Relaxed structures from a DFT study of Zn on Hf's site near the interface of amorphous HfO2 on amorphous In3GaZn2O8

They can include metastable forms and reference structures, such as a clean host or a free molecule. Learned potentials proposed many of the starting structures, and made any amorphous part.

A periodic cell (Ga10Hf39In30O160Zn21, charge -1, net moment 1 μB), relaxed in r2SCAN:
260
Lattice="11 0 0 0 11 0 0 0 26.6804" pbc="T T T"
In 1.74 9.233 0.247
O 4.37 5.737 0.313
O 5.081 0.004 0.5
Ga 0.843 4.069 0.74
O 3.492 8.253 0.715
In 9.634 1.818 0.937
O 10.518 5.384 0.908
Zn 5.081 1.863 1.08
O 0.418 7.768 1.111
O 7.025 5.282 1.409
Zn 6.907 7.367 1.41
O 8.855 7.327 1.546
O 7.427 9.659 1.47
In 9.616 9.377 1.782
In 1.901 0.939 1.942
O 0.598 2.593 1.911
In 4.881 9.497 1.94
O 0.707 10.2 1.889
O 1.951 5.044 1.972
In 3.667 6.5 2.091
Zn 7.23 0.41 2.288
In 8.896 5.257 2.341
O 3.581 2.147 2.42
Zn 5.933 4.111 2.439
Ga 0.74 6.445 2.401
O 9.245 0.398 2.476
O 6.447 2.268 2.499
O 9.159 3.191 2.762
O 5.397 7.598 2.754
O 3.135 10.399 2.914
Zn 3.033 3.792 3.288
O 2.124 7.337 3.28
O 4.61 5.013 3.452
O 5.783 10.699 3.539
O 10.507 5.931 3.663
In 1.538 9.245 3.691
Zn 4.231 0.837 3.84
O 10.258 9.07 3.881
Zn 7.759 2.439 3.969
In 0.002 3.352 3.994
O 7.888 5.61 4.238
O 0.685 1.256 4.28
In 9.943 0.104 4.521
In 5.764 6.569 4.666
In 9.241 7.363 4.693
O 1.86 3.954 4.778
O 8.003 0.684 4.934
O 7.282 8.087 4.875
In 6.633 9.935 5.324
O 3.492 1.321 5.499
O 9.781 3.632 5.64
O 7.04 3.09 5.679
O 3.826 6.905 5.673
O 1.839 9.308 5.749
Ga 8.076 4.643 5.861
In 1.532 1.105 6.246
In 2.601 5.252 6.237
O 4.74 9.698 6.332
O 6.311 5.509 6.375
O 10.639 0.009 6.533
Ga 3.341 8.465 6.522
O 9.903 7.911 6.577
Ga 4.262 0.402 6.923
Zn 5.493 3.582 6.902
In 7.635 1.422 6.952
Zn 0.325 9.148 7
O 7.469 10.346 7.203
O 5.574 1.564 7.421
O 8.816 5.297 7.448
O 3.822 4.244 7.528
O 0.991 5.514 7.472
In 10.562 3.951 7.678
O 2.728 0.274 7.904
O 0.839 2.228 7.922
Ga 9.145 7.027 7.969
O 9.07 2.297 8.105
Zn 6.348 6.049 8.195
O 2.795 8.092 8.246
In 10.307 0.545 8.592
O 6.325 4.061 8.814
O 7.53 7.547 8.755
O 0.491 9.732 8.879
Zn 1.445 6.716 8.98
In 7.028 9.673 9.1
O 10.393 6.975 9.327
Zn 5.431 1.311 9.442
Zn 2.122 1.931 9.361
In 2.638 9.78 9.541
In 4.304 4.458 9.602
O 4.998 10.381 9.572
O 7.3 1.156 9.738
In 7.993 3.322 9.791
O 10.023 4.206 9.805
O 5.266 6.434 9.841
O 9.057 9.98 9.758
O 3.987 2.424 9.88
O 2.636 5.679 10.22
Ga 10.505 8.761 10.294
O 10.428 1.127 10.562
O 2.296 0.449 10.74
Ga 9.771 5.842 10.842
O 1.284 8.003 10.753
In 7.004 7.067 11.01
O 1.652 2.981 11.128
O 7.957 5.223 11.156
In 3.769 7.188 11.17
O 6.68 9.124 11.196
In 8.523 0.496 11.3
O 9.156 7.603 11.379
O 3.574 9.17 11.526
In 10.604 2.98 11.566
Ga 5.163 10.148 11.571
O 8.476 2.66 11.811
Zn 0.803 0.327 11.925
In 3.532 1.948 11.937
O 4.07 4.12 12.017
In 2.005 4.821 12.075
O 5.443 0.929 12.229
O 10.816 5.105 12.245
O 10.781 9.651 12.184
O 5.452 6.757 12.57
Zn 7.958 4.184 12.933
In 1.218 8.183 12.856
O 2.691 6.644 13.114
O 10.815 1.519 13.168
In 9.154 8.648 13.198
O 8.184 10.679 13.159
Ga 4.951 5.1 13.281
O 2.54 1.012 13.537
O 5.174 9.909 13.66
O 6.289 4.001 13.85
O 1.456 3.939 13.897
O 10.67 7.273 13.953
Zn 5.815 8.094 14.001
Hf 6.319 0.515 14.244
O 7.654 7.851 14.242
Zn 3.317 10.374 14.283
Zn 9.685 0.55 14.438
O 8.87 4.956 14.418
Hf 10.878 5.233 14.556
Hf 1.121 2.11 14.728
O 2.132 8.797 14.68
O 4.225 5.332 14.981
O 5.09 1.914 15.134
O 8.064 0.858 15.348
O 10.553 3.202 15.38
Hf 3.09 7.024 15.352
O 0.361 0.12 15.457
Zn 8.212 6.544 15.515
O 4.833 8.03 15.684
Hf 5.709 3.944 15.847
O 1.467 5.917 15.844
O 5.925 10.769 16.161
O 2.396 2.295 16.285
Zn 8.968 3.761 16.291
O 3.1 10.678 16.251
O 6.665 5.6 16.413
O 9.976 6.068 16.455
O 7.238 2.903 16.638
Hf 1.289 9.797 16.662
Hf 4.277 1.152 16.873
O 7.632 7.971 17.062
Hf 5.827 8.958 17.189
Hf 7.765 1.015 17.331
O 2.509 7.856 17.302
O 4.455 3.474 17.388
O 10.842 8.366 17.363
O 9.472 10.719 17.628
O 0.358 4.215 17.708
Hf 0.696 6.449 17.685
Hf 2.156 3.38 17.943
O 8.752 4.807 17.964
O 5.896 1.272 18.32
O 9.245 2.085 18.272
Hf 7.045 6.105 18.32
Hf 9.052 8.837 18.294
O 5.317 7.424 18.455
O 4.49 9.938 18.505
O 7.233 10.066 18.537
O 1.297 10.69 18.472
O 3.381 1.836 18.705
O 2.321 5.281 18.795
O 0.925 2.155 19.133
Hf 10.478 0.596 19.225
Hf 10.138 3.718 19.283
O 6.055 4.78 19.285
Hf 3.585 8.184 19.334
Hf 5.245 2.995 19.43
O 10.706 5.929 19.51
O 8.365 7.227 19.48
O 1.484 7.751 19.745
O 10.018 9.517 19.982
Hf 5.933 10.743 20.04
Hf 2.494 0.688 20.112
O 6.836 2.399 20.481
O 8.676 4.522 20.537
Hf 1.553 5.809 20.643
O 9.821 1.99 20.695
O 3.653 6.694 20.725
O 2.724 9.721 20.732
O 4.525 1.06 20.755
O 5.115 9.091 20.908
O 0.629 0.208 21.016
O 0.475 4.033 21.011
O 4.291 3.717 21.109
Hf 9.319 6.328 21.077
Hf 0.698 9.093 21.185
O 7.353 10.678 21.412
O 2.305 1.957 21.73
Hf 7.584 3.468 21.917
O 0.11 6.992 21.896
Hf 0.307 2.187 22.051
O 8.067 7.594 22.084
Hf 4.428 5.5 22.197
O 6.444 5.175 22.342
O 2.287 5.622 22.537
Hf 4.172 2.156 22.633
Hf 3.929 9.123 22.561
Hf 8.221 9.508 22.656
O 1.979 8.567 22.817
O 10.236 9.405 22.794
O 8.883 5.292 22.992
O 4.186 0.027 23.109
O 6.232 2.367 23.206
O 8.943 2.587 23.255
O 4.854 7.364 23.276
O 4.073 4.058 23.614
O 0.608 0.679 23.716
O 0.453 3.267 23.808
Hf 7.286 6.556 23.757
Hf 1.37 6.865 23.8
O 7.295 8.622 24.263
O 8.626 10.899 24.253
Hf 9.733 4.218 24.531
Hf 7.546 1.699 24.631
O 3.234 1.846 24.556
Hf 10.526 10.25 24.678
O 3.768 9.189 24.85
O 6.145 0.187 24.901
O 10.965 5.9 24.898
O 5.796 5.783 24.987
O 2.831 6.303 25.041
Hf 4.138 0.114 25.24
Hf 1.182 1.901 25.242
O 0.594 8.497 25.233
O 8.463 6.21 25.422
O 8.053 3.494 25.46
Hf 3.868 4.311 25.581
Hf 4.521 7.373 25.564
Hf 7.298 9.894 26.063
O 10.862 0.568 26.195
O 10.607 3.122 26.192
O 9.302 9.139 26.212
O 2.181 3.507 26.279
Zn 6.767 4.655 26.289
Hf 10.05 7.105 26.337
O 5.296 3.148 26.36
O 2.4 0.295 26.496
O 7.944 0.957 26.618
O 6.057 8.29 26.561

A periodic cell (Ga10Hf39In30O160Zn21), relaxed in r2SCAN:
260
Lattice="11 0 0 0 11 0 0 0 26.6804" pbc="T T T"
O 4.378 5.723 0.316
In 1.742 9.223 0.254
O 5.088 10.985 0.493
Ga 0.84 4.058 0.735
O 3.495 8.241 0.714
In 9.626 1.81 0.933
O 10.514 5.37 0.901
Zn 5.081 1.844 1.079
O 0.418 7.754 1.105
O 7.024 5.265 1.401
Zn 6.905 7.351 1.41
O 8.854 7.315 1.536
O 7.431 9.653 1.468
In 9.617 9.369 1.778
O 0.589 2.585 1.902
In 4.881 9.487 1.947
O 0.707 10.188 1.889
In 1.893 0.932 1.962
O 1.95 5.033 1.969
In 3.669 6.488 2.092
Zn 7.229 0.396 2.302
In 8.893 5.247 2.336
O 3.58 2.137 2.416
Zn 5.931 4.101 2.44
Ga 0.743 6.435 2.399
O 9.243 0.391 2.471
O 6.443 2.255 2.497
O 9.155 3.183 2.758
O 5.4 7.587 2.752
O 3.136 10.39 2.918
Zn 3.035 3.781 3.289
O 2.125 7.325 3.281
O 4.609 5.004 3.455
O 5.787 10.686 3.547
O 10.506 5.921 3.657
In 1.54 9.233 3.695
Zn 4.238 0.831 3.836
O 10.26 9.068 3.875
Zn 7.757 2.434 3.964
In 0 3.355 3.984
O 7.886 5.615 4.231
O 0.696 1.254 4.261
In 9.948 0.107 4.51
In 5.767 6.569 4.665
In 9.24 7.363 4.68
O 1.859 3.942 4.78
O 8.008 0.682 4.939
O 7.283 8.088 4.889
In 6.643 9.937 5.341
O 3.503 1.331 5.493
O 9.781 3.632 5.633
O 7.038 3.098 5.668
O 3.831 6.909 5.676
O 1.847 9.307 5.752
Ga 8.082 4.648 5.853
In 1.539 1.132 6.231
In 2.603 5.254 6.224
O 4.747 9.708 6.347
O 6.317 5.513 6.376
O 10.649 0.031 6.519
Ga 3.352 8.469 6.524
O 9.904 7.935 6.558
Ga 4.269 0.418 6.918
In 7.635 1.444 6.947
Zn 5.501 3.599 6.891
Zn 0.323 9.169 6.984
O 7.462 10.372 7.228
O 5.577 1.581 7.434
O 8.83 5.316 7.432
O 3.825 4.244 7.516
O 1.003 5.516 7.475
In 10.56 3.963 7.67
O 2.736 0.294 7.901
O 0.845 2.247 7.913
Ga 9.149 7.048 7.944
O 9.062 2.327 8.104
Zn 6.362 6.071 8.192
O 2.818 8.097 8.256
In 10.291 0.572 8.568
O 6.343 4.1 8.827
O 7.544 7.55 8.76
O 0.478 9.758 8.866
Zn 1.459 6.72 8.969
In 7.032 9.653 9.113
Zn 2.145 1.94 9.331
O 10.411 7.012 9.296
Zn 5.438 1.319 9.446
In 2.627 9.791 9.526
In 4.32 4.471 9.575
O 5.011 10.389 9.601
O 7.296 1.266 9.809
In 7.999 3.356 9.828
O 10.016 4.243 9.814
O 5.27 6.45 9.846
O 9.037 10.037 9.758
O 3.993 2.446 9.886
O 2.648 5.66 10.231
Ga 10.495 8.796 10.268
O 10.417 1.195 10.521
O 2.303 0.462 10.717
O 1.324 8.027 10.722
Ga 9.777 5.905 10.792
In 6.984 7.057 11.057
In 3.739 7.207 11.133
O 1.663 2.984 11.152
O 7.992 5.259 11.236
O 6.666 9.098 11.206
In 8.546 0.566 11.319
O 9.162 7.654 11.342
In 10.625 3.014 11.574
O 3.553 9.179 11.572
Ga 5.165 10.138 11.583
Zn 0.782 0.356 11.855
In 3.547 1.921 11.927
O 8.523 2.733 11.893
O 4.088 4.076 12.097
In 2.059 4.79 12.096
O 10.772 9.684 12.098
O 5.438 0.919 12.238
O 10.86 5.226 12.193
O 5.351 6.765 12.572
In 1.277 8.321 12.81
Zn 8.065 4.268 13.022
O 10.843 1.496 13.119
In 9.092 8.769 13.131
O 8.099 10.706 13.127
O 2.539 6.604 13.18
Ga 4.962 5.104 13.319
O 2.587 0.982 13.541
O 5.201 9.882 13.664
O 1.277 3.945 13.933
O 6.407 4.174 13.925
O 10.651 7.457 13.909
Zn 5.829 8.072 14.012
O 7.667 7.666 14.055
Hf 6.325 0.498 14.225
Hf 10.972 5.524 14.318
Zn 3.361 10.359 14.296
Zn 9.733 0.799 14.645
O 9.111 4.953 14.633
Hf 1.152 2.044 14.706
O 2.186 8.783 14.679
O 4.178 5.299 15.006
O 5.148 1.973 15.12
O 8.015 0.754 15.392
Hf 3.075 7.007 15.374
O 0.441 10.991 15.385
O 10.425 2.529 15.534
Zn 8.128 6.565 15.54
O 4.82 8.015 15.677
O 1.277 6.063 15.83
Hf 5.745 3.944 15.886
O 5.855 10.784 16.149
O 2.446 2.33 16.236
Zn 9.114 3.616 16.315
O 3.13 10.683 16.258
O 6.641 5.64 16.445
Hf 1.327 9.777 16.638
O 7.295 2.935 16.659
Hf 4.281 1.191 16.842
O 7.574 8.061 16.981
O 9.599 6.208 17.144
Hf 5.766 9.014 17.179
O 2.553 7.807 17.326
O 10.868 8.35 17.305
Hf 7.756 1.014 17.363
O 4.463 3.492 17.405
O 0.337 4.243 17.607
O 9.454 10.714 17.636
O 8.903 5.045 17.76
Hf 0.728 6.466 17.796
Hf 2.143 3.372 17.908
Hf 9.063 8.785 18.235
O 5.876 1.276 18.305
O 9.227 2.121 18.297
Hf 6.952 6.18 18.349
O 5.315 7.437 18.47
O 4.457 9.931 18.54
O 7.21 10.07 18.532
O 1.289 10.702 18.454
O 3.36 1.834 18.684
O 2.301 5.246 18.802
O 0.898 2.182 19.085
Hf 10.478 0.577 19.209
Hf 10.215 3.697 19.315
O 6.097 4.752 19.268
Hf 5.233 2.981 19.437
Hf 3.572 8.172 19.364
O 8.337 7.228 19.473
O 10.721 5.863 19.553
O 1.464 7.7 19.711
O 10.031 9.474 19.933
Hf 2.501 0.658 20.091
Hf 5.929 10.724 20.05
O 6.831 2.37 20.468
O 8.679 4.49 20.467
O 4.517 1.049 20.739
O 9.845 1.976 20.696
Hf 1.563 5.771 20.693
O 3.639 6.66 20.732
O 2.704 9.685 20.72
O 5.104 9.071 20.919
O 0.627 0.181 20.993
O 0.508 3.986 21.021
O 4.285 3.711 21.108
Hf 9.3 6.299 21.075
Hf 0.675 9.069 21.179
O 7.35 10.659 21.417
O 2.304 1.921 21.712
Hf 7.598 3.443 21.895
O 0.106 6.961 21.886
Hf 0.312 2.131 22.077
O 8.068 7.572 22.084
Hf 4.437 5.482 22.224
O 6.453 5.155 22.323
Hf 4.169 2.137 22.632
O 2.288 5.601 22.57
Hf 3.918 9.106 22.576
Hf 8.213 9.487 22.662
O 1.969 8.545 22.807
O 10.233 9.39 22.777
O 8.889 5.253 22.954
O 4.183 0.013 23.101
O 6.236 2.35 23.179
O 8.95 2.561 23.24
O 4.847 7.347 23.275
O 4.08 4.035 23.621
O 0.613 0.654 23.714
O 0.459 3.241 23.809
Hf 7.287 6.535 23.757
Hf 1.371 6.857 23.826
O 8.625 10.877 24.246
O 7.287 8.597 24.262
O 3.229 1.825 24.547
Hf 9.736 4.197 24.523
Hf 7.544 1.68 24.617
Hf 10.521 10.229 24.681
O 3.767 9.173 24.845
O 6.142 0.173 24.89
O 10.962 5.879 24.894
O 5.793 5.766 24.978
O 2.829 6.294 25.057
Hf 4.137 0.1 25.24
O 0.594 8.48 25.232
Hf 1.184 1.88 25.252
O 8.044 3.482 25.434
O 8.472 6.182 25.398
Hf 3.866 4.297 25.589
Hf 4.526 7.361 25.572
Hf 7.293 9.886 26.065
O 10.857 0.546 26.19
O 10.601 3.105 26.183
O 9.298 9.121 26.205
O 2.177 3.49 26.276
Zn 6.762 4.63 26.286
Hf 10.047 7.089 26.338
O 5.291 3.128 26.357
O 2.4 0.285 26.496
O 7.944 0.948 26.602
O 6.061 8.275 26.562

A periodic cell (Ga10Hf39In30O160Zn21, charge +2), relaxed in r2SCAN:
260
Lattice="11 0 0 0 11 0 0 0 26.6804" pbc="T T T"
O 4.378 5.703 0.295
In 1.745 9.203 0.253
O 5.1 10.969 0.481
Ga 0.836 4.045 0.719
O 3.507 8.227 0.692
In 9.629 1.793 0.924
O 10.497 5.343 0.871
Zn 5.08 1.831 1.075
O 0.433 7.72 1.089
O 7.023 5.248 1.38
Zn 6.903 7.331 1.402
O 8.855 7.303 1.522
O 7.425 9.649 1.458
In 9.61 9.354 1.766
O 0.583 2.568 1.884
O 1.946 5.025 1.945
In 4.876 9.478 1.941
O 0.695 10.163 1.875
In 1.88 0.91 1.954
In 3.664 6.477 2.07
Zn 7.215 0.38 2.321
In 8.889 5.225 2.318
O 3.574 2.106 2.407
Zn 5.923 4.098 2.432
Ga 0.743 6.418 2.399
O 9.231 0.375 2.454
O 6.439 2.248 2.485
O 5.394 7.574 2.738
O 9.147 3.163 2.752
O 3.122 10.368 2.905
Zn 3.026 3.764 3.235
O 2.126 7.306 3.285
O 4.594 4.999 3.451
O 10.493 5.904 3.64
O 5.757 10.674 3.55
In 1.53 9.215 3.687
Zn 4.2 0.811 3.849
O 10.249 9.057 3.877
Zn 7.734 2.436 3.961
In 10.986 3.327 3.971
O 7.87 5.601 4.219
O 0.682 1.229 4.25
In 9.915 0.107 4.483
In 9.208 7.35 4.641
O 1.855 3.912 4.73
In 5.741 6.57 4.657
O 7.972 0.674 4.923
O 7.257 8.08 4.889
In 6.604 9.926 5.339
O 3.462 1.274 5.519
O 9.756 3.612 5.619
O 7.016 3.091 5.676
O 3.804 6.924 5.705
Ga 8.058 4.637 5.84
O 1.826 9.338 5.756
In 2.603 5.23 6.137
In 1.503 1.052 6.231
O 6.299 5.514 6.369
O 4.731 9.682 6.413
O 10.576 0.044 6.504
O 9.877 7.858 6.543
Ga 3.306 8.475 6.565
In 7.62 1.431 6.932
Zn 5.47 3.602 6.902
Zn 0.231 9.172 6.888
Ga 4.239 0.395 6.958
O 7.459 10.356 7.213
O 5.551 1.585 7.409
O 0.967 5.452 7.366
O 3.792 4.287 7.52
O 8.787 5.242 7.467
In 10.539 3.914 7.635
O 0.8 2.195 7.931
Ga 9.144 6.969 7.931
O 2.704 0.283 7.957
O 9.051 2.307 8.117
Zn 6.321 6.074 8.179
O 2.726 8.11 8.305
In 10.279 0.586 8.594
O 6.281 4.116 8.843
Zn 1.454 6.647 8.785
O 7.561 7.519 8.782
O 0.394 9.743 8.76
In 6.977 9.641 9.07
Zn 2.107 1.937 9.336
O 10.458 6.971 9.285
Zn 5.4 1.373 9.409
In 4.241 4.524 9.577
In 2.488 9.814 9.587
O 5.011 10.441 9.581
O 7.258 1.284 9.738
In 7.973 3.39 9.773
O 10.015 4.241 9.821
O 5.216 6.47 9.831
O 8.988 10.038 9.775
O 3.94 2.48 9.86
Ga 10.374 8.756 10.093
O 2.528 5.816 10.25
O 10.39 1.085 10.649
O 2.202 0.498 10.798
Ga 9.788 5.891 10.834
In 6.958 7.057 11.018
O 1.007 8.567 10.99
O 1.629 3.034 11.152
O 7.991 5.294 11.226
In 3.741 7.248 11.182
O 6.63 9.087 11.174
In 8.41 0.583 11.285
O 9.215 7.699 11.333
O 3.545 9.219 11.518
Ga 5.148 10.179 11.527
In 10.585 3.001 11.561
O 8.462 2.724 11.819
In 3.508 1.968 11.889
Zn 0.688 0.285 11.964
O 4.026 4.151 12.033
In 1.986 4.862 12.094
O 5.398 0.956 12.228
O 10.815 5.188 12.265
O 5.339 6.763 12.56
Zn 7.985 4.232 12.962
In 1.069 8.319 13.026
O 10.686 10 13.088
O 7.977 10.676 13.075
O 2.529 6.713 13.166
In 9.013 8.707 13.154
O 10.771 1.767 13.333
Ga 4.93 5.107 13.294
O 2.594 1.035 13.573
O 5.194 9.924 13.652
O 6.327 4.102 13.884
O 1.38 3.978 13.951
O 10.514 7.298 14.033
O 7.592 7.586 14.006
Zn 5.789 8.102 13.961
Hf 6.363 0.532 14.191
Zn 3.38 10.35 14.28
Zn 9.812 0.38 14.384
Hf 10.931 5.372 14.469
O 9.01 4.791 14.565
Hf 1.29 2.061 14.692
O 2.126 8.846 14.771
O 4.164 5.309 14.997
O 5.138 1.94 15.139
O 8.188 0.881 15.291
Hf 3.075 7.034 15.367
Zn 8.139 6.529 15.485
O 0.477 0.316 15.589
O 4.828 8.033 15.65
Hf 5.677 3.934 15.855
O 1.316 6.093 15.856
O 10.863 3.575 16.043
O 6.035 10.783 16.131
O 2.54 2.3 16.244
Zn 8.871 3.655 16.237
O 3.2 10.659 16.244
O 6.68 5.569 16.42
O 7.21 2.875 16.658
Hf 1.346 9.873 16.653
Hf 4.38 1.106 16.877
O 7.638 8.005 16.938
O 9.715 6.12 16.981
Hf 5.831 8.972 17.144
Hf 7.82 0.963 17.283
O 0.415 4.046 17.324
O 2.603 7.811 17.341
O 10.909 8.418 17.282
O 4.479 3.489 17.451
O 9.51 10.715 17.601
O 8.99 5.036 17.705
Hf 0.781 6.601 17.778
Hf 2.332 3.292 17.93
O 9.306 2.13 18.186
Hf 9.068 8.809 18.235
O 5.965 1.228 18.32
Hf 7.002 6.153 18.321
O 5.38 7.421 18.442
O 4.535 9.921 18.474
O 7.276 10.019 18.501
O 1.357 10.71 18.475
O 3.451 1.745 18.687
O 2.166 5.154 18.724
O 0.977 2.197 19.078
Hf 10.534 0.575 19.187
Hf 10.219 3.659 19.312
O 6.162 4.73 19.253
O 10.755 5.801 19.445
O 8.404 7.204 19.424
Hf 3.627 8.169 19.365
Hf 5.339 2.946 19.462
O 1.491 7.687 19.674
O 10.071 9.487 19.9
Hf 5.967 10.69 20.028
Hf 2.544 0.655 20.139
O 8.704 4.459 20.413
O 6.919 2.355 20.475
O 9.882 1.975 20.626
O 3.648 6.562 20.614
Hf 1.566 5.747 20.664
O 2.727 9.675 20.704
O 4.574 1.015 20.752
O 5.1 9.034 20.876
O 0.647 0.18 20.99
O 0.489 3.983 21.023
Hf 9.331 6.267 21.048
O 4.326 3.673 21.076
Hf 0.694 9.062 21.172
O 7.383 10.606 21.383
O 2.325 1.927 21.726
O 0.126 6.943 21.809
Hf 7.636 3.448 21.922
Hf 0.319 2.12 22.087
O 8.11 7.536 22.05
Hf 4.45 5.468 22.19
O 6.468 5.144 22.304
O 2.307 5.6 22.529
Hf 4.205 2.127 22.643
Hf 3.934 9.1 22.582
Hf 8.243 9.452 22.648
O 1.991 8.524 22.78
O 10.267 9.36 22.756
O 8.912 5.205 22.902
O 4.188 0.008 23.096
O 6.274 2.342 23.16
O 9.01 2.528 23.208
O 4.839 7.32 23.22
O 4.101 4.03 23.592
O 0.629 0.642 23.701
Hf 7.309 6.51 23.739
O 0.498 3.233 23.799
Hf 1.401 6.839 23.822
O 7.295 8.566 24.229
O 8.65 10.846 24.216
Hf 9.764 4.183 24.515
Hf 7.579 1.644 24.599
O 3.266 1.828 24.556
Hf 10.543 10.21 24.675
O 3.801 9.152 24.816
O 6.161 0.155 24.871
O 10.985 5.866 24.869
O 5.816 5.761 24.961
O 2.847 6.272 25.032
Hf 4.153 0.084 25.241
Hf 1.203 1.86 25.248
O 0.615 8.462 25.215
O 8.049 3.47 25.377
O 8.506 6.148 25.354
Hf 3.871 4.268 25.572
Hf 4.546 7.339 25.564
Hf 7.303 9.867 26.057
O 10.872 0.523 26.177
O 10.604 3.077 26.159
O 9.306 9.101 26.187
O 2.18 3.476 26.268
Zn 6.77 4.596 26.268
Hf 10.059 7.07 26.326
O 5.298 3.117 26.352
O 2.409 0.261 26.48
O 6.08 8.254 26.541
O 7.968 0.932 26.568
